Simulation summary

Crystal, Space group, Case, Method, Remark, Result
cubic NiLiRb₂F₆, "Fm3̄m, no. 225", -, DFT-r2SCAN, -, calculated bandgap energy 0.00 eV
cubic SnCoFe₂, "F4̄3m, no. 216", -, PET-OMat-S (machine-learned potential), -, lowest ω_opt(Γ) (< 0 if imaginary) 176.6 cm⁻¹
monoclinic PtHf₂S₂Se₄, "Cm, no. 8", -1% uniaxial deformation along [001], evGW0@r²SCAN, -, calculated bandgap energy 1.75 eV
orthorhombic ZnCo, "Pmmn, no. 59", -, HISS, doubtful: it relaxed to a cell whose proportions differ from the given one's by over 8%, density of states within about 0.2 eV of the Fermi energy 0.262 states/eV per atom; spin polarization P close to the Fermi level -24.86 %; maximum local spin moment 1.870 Bohr magnetons
tetragonal Ni₆TiSi, "P4/mmm, no. 123", -, DFT-r2SCAN, -, C33 312.1 GPa; C44 149.6 GPa; νH 0.294; aggregate compressional wave velocity VP 6.730 km/s; polycrystalline shear wave velocity 3.633 km/s; Debye temperature ΘD from the average sound velocity 544.8 K
tetragonal Pt₂Mo₃W₃, "P4̄m2, no. 115", (001)-plane biaxial strain: -1.2%, DFT-PBEsol, -, calculated bandgap energy 0.00 eV
monoclinic Nb₂La₅O₁₂, "C2/m, no. 12", "under uniaxial strain of +2.25% in the [100] direction, other dimensions fixed", MACE-MPA-0 (machine-learned potential), -, strain energy 5.180 meV/atom; longitudinal stress in uniaxial tension (+) or compression (−) 4.605 GPa
trigonal Cu₂MgBaP₂, "P3̄m1, no. 164", (101̄0)-plane biaxial strain: -1.5%, DFT (LDA), -, density of states within about 0.2 eV of the Fermi energy 0.100 states/eV per atom